First-principles data

When the (110) facet of Mg2ZnS2Se in #36 (12.0 Å thick) is calculated with HSE06, the electron affinity is 3.09 eV.